- Zn2CaSrAs3 (space group C2/m): r²SCAN ΔE(VB1–VB2) 0.29 eV
- C13H13Cl2NO (space group P21): r2SCAN+rVV10 ΔE(VB1–VB2) 0.01 eV
- BiLaSe3 (space group Cmcm): r2SCAN+rVV10 ΔE(VB1–VB2) 0.70 eV
- CeCaK2Se4 (space group P2/m): r2SCAN+rVV10 ΔE(VB1–VB2) 0.03 eV
- HgI2 (space group Cmc21): r2SCAN+rVV10 ΔE(VB1–VB2) 0.00 eV
- SnBa2Te3 (space group P-3m1): r2SCAN+rVV10 ΔE(VB1–VB2) 0.32 eV
- C6H10O5 (space group C2): r2SCAN+rVV10 ΔE(VB1–VB2) 0.25 eV
- FeAs4 (space group C2/m): r²SCAN ΔE(VB1–VB2) 0.74 eV
- CdPbRb2Br6 (space group Fm-3m): r2SCAN+rVV10 ΔE(VB1–VB2) 0.79 eV
- Fr5NbO4F2 (space group Amm2): r2SCAN+rVV10 ΔE(VB1–VB2) 0.00 eV
- NaLi2InCl6 (space group R3): r²SCAN ΔE(VB1–VB2) 0.00 eV
- GaSrCsF6 (space group P312): r²SCAN ΔE(VB1–VB2) 0.04 eV
- Ca7NbSi2N9 (space group P21/m): r²SCAN ΔE(VB1–VB2) 0.01 eV
- Ba4PSe2Br (space group P2/m): r2SCAN+rVV10 ΔE(VB1–VB2) 0.11 eV
- potassium hydrogen disulfate (space group P21/c): r²SCAN ΔE(VB1–VB2) 0.00 eV
- Sr2Zn3P2O14Te2 (space group P21/c): r²SCAN ΔE(VB1–VB2) 0.00 eV
- Ba2LuB2O6Cl (space group P21/m): r²SCAN ΔE(VB1–VB2) 0.03 eV
- hexagonal delafossite copper scandium oxide: r²SCAN ΔE(VB1–VB2) 0.00 eV
- Cu2FrBrCl2 (space group P21/m): r2SCAN+rVV10 ΔE(VB1–VB2) 0.00 eV
- GaZnKCl4 (space group P21/m): r2SCAN+rVV10 ΔE(VB1–VB2) 0.00 eV
- LiGeVO5 (space group P21/m): r²SCAN ΔE(VB1–VB2) 0.38 eV
- ScPtBiO6 (space group P42nm): r²SCAN ΔE(VB1–VB2) 0.00 eV
- ThK4Se4 (space group C2/m): r2SCAN+rVV10 ΔE(VB1–VB2) 0.05 eV
- PaHgCuTe3 (space group P21/m): r2SCAN+rVV10 ΔE(VB1–VB2) 0.03 eV